[r²SCAN] Cu in Fm-3m, ordered alloy formed by replacing 1 out of every 16 Cu atoms with Zr, neutral Cu15Zr cell of symmetry Fmmm, in tension along [110], other stresses relaxed: strain energy (at 7.5% tensile strain) = 13.9 meV/atom, strain energy (at 10% tensile strain) = 18.7 meV/atom
[r²SCAN] Al1 Ti1 in P4/mmm, L10 structure, in compression along [110], other stresses relaxed (remark: past the first instability in r2SCAN): strain energy (at 14% compressive strain) = 238.9 meV/atom, strain energy (at 16% compressive strain) = 327.1 meV/atom, strain energy (at 18% compressive strain) = 438.1 meV/atom, strain energy (at 20% compressive strain) = 574.6 meV/atom, strain energy (at 22% compressive strain) = 741.7 meV/atom, strain energy (at 24% compressive strain) = 944.4 meV/atom
[r²SCAN] N1 Ti1 in Fm-3m, ordered alloy formed by replacing 1 out of every 8 N atoms with Cl, neutral Ti8N7Cl cell of symmetry Fm-3m, in tension along [100], other stresses relaxed: strain energy (at 15% tensile strain) = 179.2 meV/atom, strain energy (at 17.5% tensile strain) = 219.5 meV/atom, strain energy (at 20% tensile strain) = 259.1 meV/atom, strain energy (at 22.5% tensile strain) = 297.6 meV/atom
[r²SCAN] N1 Nb1 in Fm-3m, in biaxial tension in (110), equal strains in the plane, free along its normal (remark: in r2SCAN the structure is unstable, or nearly so, even before it's strained): strain energy (at 32% biaxial strain) = 1824.7 meV/atom